{"formula": "InGaZnO4 in a low-density amorphous state at 4.75 g/cm³", "case": "O atom (bonded to 2 In and 1 Zn; 3.85 Å from the defect) at interstitial H (charge -1; as H on metal; nearest metals In at 1.8 Å, Ga at 2.7 Å, Zn at 2.8 Å, Ga at 3.1 Å and In at 3.3 Å)", "xc": "DFT (r2SCAN)", "remark": "such values missed their lab check; a learned potential made the glass; usually not the lowest form at this charge", "¹⁷O NMR quadrupolar coupling parameter C_Q [MHz]": 5.36, "η (EFG)": 0.77}
{"formula": "amorphous oxide with a metal composition of In:Ga:Zn = 2:1:1", "case": "O atom (bonded to 3 In and 1 Zn; 3.79 Å from the defect) at interstitial H (charge +1; as a hydroxyl; nearest metals In at 2.6 Å, In at 2.8 Å, In at 2.8 Å, In at 3.0 Å and Ga at 3.1 Å)", "xc": "HSE06 on r²SCAN geometries", "remark": "such values missed their lab check; a learned potential made the glass", "¹⁷O NMR quadrupolar coupling parameter C_Q [MHz]": 1.74}
{"formula": "amorphous oxide of In and Ga in the atomic ratio 1:5", "case": "O atom (bonded to 1 In and 2 Ga; 3.26 Å from the defect) at an O vacancy (charge 0; the missing O was bonded to 1 In and 2 Ga; nearest metals In at 1.5 Å, Ga at 1.8 Å, Ga at 2.5 Å, Ga at 3.4 Å and Ga at 3.7 Å)", "xc": "LAK on r²SCAN geometries", "remark": "such values missed their lab check; a learned potential made the glass", "¹⁷O NMR quadrupolar coupling parameter C_Q [MHz]": 4.93}
{"formula": "amorphous oxide with a metal composition of In:Ga:Zn = 1:4:1", "case": "O atom (bonded to 1 In, 1 Ga and 2 Zn at 1.88 to 2.14 Å), no defects, quench #1", "xc": "HSE06 on r²SCAN geometries", "remark": "such values missed their lab check; a learned potential made the glass", "¹⁷O NMR quadrupolar coupling parameter C_Q [MHz]": -1.18}
{"formula": "Ga2O3 in the amorphous phase", "case": "O atom (bonded to 3 Ga at 1.81 to 1.97 Å), no defects, quench #4", "xc": "DFT (r2SCAN)", "remark": "such values missed their lab check; a learned potential made the glass", "¹⁷O NMR quadrupolar coupling parameter C_Q [MHz]": 5.55, "η (EFG)": 0.61}
{"formula": "amorphous oxide with a metal composition of In:Ga:Zn = 5:1:3", "case": "O atom (bonded to 2 In and 2 Zn at 1.94 to 2.37 Å), no defects, quench #4", "xc": "DFT (r2SCAN)", "remark": "such values missed their lab check; a learned potential made the glass", "¹⁷O NMR quadrupolar coupling parameter C_Q [MHz]": 2.37, "η (EFG)": 0.61}